{"compound": "cubic BN", "system": "Be_B–V_N, q = +1, S = 1/2, approximately C_3v symmetry", "method": "r2SCAN on HSE06 geometries", "summed spin population Σρ(B) [electrons]": 0.69, "summed spin population Σρ(Be) [electrons]": 0.11, "summed spin population Σρ(N) [electrons]": 0.20}
{"compound": "HfSiO4", "space_group": "I41/amd", "system": "B on Si's site next to B on Si's site, charge -1, spin 1/2, about C1 symmetry", "method": "PBEsol on HSE06 geometries", "remark": "this charge is never the stable one", "summed spin population Σρ(B) [electrons]": -0.01, "summed spin population Σρ(Hf) [electrons]": -0.02, "summed spin population Σρ(O) [electrons]": 1.04, "summed spin population Σρ(Si) [electrons]": 0.00}
{"compound": "wurtzite GaN", "system": "B_Ga–Ga_i, spin-1/2 center with charge 0, near-Cs symmetry", "method": "DD-PBE0 on HSE06 geometries", "summed spin population Σρ(B) [electrons]": 0.21, "summed spin population Σρ(Ga) [electrons]": 0.27, "summed spin population Σρ(N) [electrons]": 0.52}